Simulation summary

tetragonal IrRh8Ru2V (#123) / r2SCAN / G: 174 GPa / elastic modulus: 437 GPa
orthorhombic Sb2Te3Zn4 (#18) / r2SCAN+rVV10 / magnetic moment per atom: 0.0 Bohr magnetons per atom
half-Heusler PbPdZr, temperature: 900, bands: hse06, carriers: electrons, doping: 19 / AMSET without the carriers' screening of phonons (r2SCAN's bands fitted to HSE06's, with spin-orbit coupling) / AMSET thermopower at n = 10¹⁹ cm⁻³ and T = 900 K: -270 μV K⁻¹ / (S²σ)_max (n-type, T = 900 K, AMSET): 121.5 μW/(cm K²) / peak n-type thermoelectric power factor S²σ at 900 K along the most favorable axis, from AMSET: 121.5 μW/(cm K²) / best-to-worst-axis S²σ ratio at 900 K from AMSET, at the electron concentration that maximizes the best-axis S²σ: 1.0 / ZT at optimal n-type doping (T = 900 K, assumed κL): 2.56
cubic BiMo2NaO6 (#225) / r2SCAN / mean atomic volume: 12 Å^3/atom
monoclinic AlCrN4O2P2 (#11), temperature: 300, grain: 20 / Boltzmann equation in r2SCAN / ⟨Γ/ω⟩ (phonon BTE, r2SCAN, 300 K): 0.45 % / fraction of the phonon thermal conductivity carried by interband tunneling at 300 K (r2SCAN BTE): 0.54 %
rhombohedral CoH6Sc (#166) / r2SCAN / mean atomic volume: 6 Å^3/atom
monoclinic Cu11GeS15Zn3 (#8) / r2SCAN / signed distance to the hull of all other phases (positive above): 18 meV/atom / D(EF): 0.52 per eV per atom
tetragonal Ba7CsNb4O24Ta4 (#99) / r2SCAN / formation enthalpy: -3.1 eV atom⁻¹
SnSe (Pnma) / HSE06+D3 / calculated direct band gap: 0.91 eV / mass per unit volume: 6.51 g cm⁻³ / signed distance to the hull of all other phases (positive above): -120 meV/atom; vs experimental value: smallest direct gap 1.2 eV (orthorhombic, 300 K), density 6.18 g/cm³ (orthorhombic distorted rock salt, 300 K)
rhombohedral GaInSe3 (#160) / r2SCAN / ε_elec from r2SCAN: 7.86
(10-10)-oriented trigonal LiS4Ti3 surface (#164) / r2SCAN / E_surf: 0.8 J m⁻²
monoclinic Li2S3Ti (#12) / r2SCAN / magnetic moment per atom: 0.0 Bohr magnetons per atom
MgAl2Se4 (Fd-3m) / r2SCAN+rVV10 / formation enthalpy: -1.1 eV atom⁻¹
orthorhombic F3PbTl (#62) / an optimally tuned hybrid with spin-orbit coupling / calculated band gap: 4.6 eV
AuCu3-type MgPd3 / r2SCAN / calculated band gap: 0.0 eV
CuCdAuSiTe4 (I-4), temperature: 300 / Boltzmann equation in PBEsol (remark: without scattering by electrons) / directionally averaged lattice thermal conductivity κl at 300 K from the phonon BTE with PBEsol force constants: 1.23 W/m·K / lowest directional κL at 300 K from the PBEsol phonon Boltzmann transport equation: 1.22 W/m·K / PBEsol-BTE phonon thermal conductivity anisotropy factor (maximum/minimum) at T = 300 K: 1.02
triclinic Bi2F12Hg4Ta (#1) / r2SCAN+rVV10 / formation enthalpy: -2.4 eV atom⁻¹
orthorhombic ordered Hg0.4Zn0.6Se (#44), bands: hse06, direction: fastest, kelvin: 300, field: 100, length: 50, deformation: 0.63 / ensemble Monte Carlo (on r2SCAN's valleys corrected by HSE06, with an input set by hand) (remark: with an input chosen by hand) / peak drift velocity vp of electrons: 1.87 10⁷ cm/s / electric field to reach 90% of the maximum electron drift velocity: 13 kV/cm / threshold field Eth for peak electron velocity: 17 kV/cm / drop in electron drift velocity from its peak to its value at twice the peak field: 34 % / electron v_avg from x = 0 to 50 nm under an applied field of 100 kV/cm: 4.33 10⁷ cm/s / Monte Carlo electron mobility along the field: 1300 cm²/(V s)
hexagonal NSSc2 (#194) / r2SCAN / magnetic moment per atom: 0.0 Bohr magnetons per atom
trigonal Al2C2Y (#164) / r2SCAN / magnetic moment per atom: 0.0 Bohr magnetons per atom
CuAuGa2Te4 (Pc) / HSE06 / calculated band gap: 0.9 eV
triclinic CdGa18P18S (#1) / r2SCANh (remark: without LO-TO splitting) / highest Γ-point phonon frequency: 407 cm^-1
Li2ScZrSb8O15N (C2) / Meep, on r2SCAN+rVV10 with the gap of HSE06 / wire-grid polarizer extinction ratio at 193 nm: 43.0 dB
cubic CuGaTi (#216) / r2SCAN / mean atomic volume: 16 Å^3/atom